We ran PBEsol on Pt2Ni (space group I41/amd, tetragonal) and found that its net spin moment is 0.40 Bohr magnetons per atom.

When GdS2(001) surface (space group P21/c, monoclinic) (3.9-Å-thick slab) is calculated with r2SCAN, the net spin moment is 2.33 Bohr magnetons per atom.

We ran LDA on V2Sn3Te10 (space group C2/m) (remark: doubtful: the smearing may have much effect on the result) and found that its net spin moment is 0.03 Bohr magnetons per atom.

We ran r2SCAN on the (100) surface of TbCuSb2 (space group P4/nmm) (4.3 Å film) (remark: doubtful: the cell isn't fully relaxed) and found that its net spin moment is 1.47 Bohr magnetons per atom.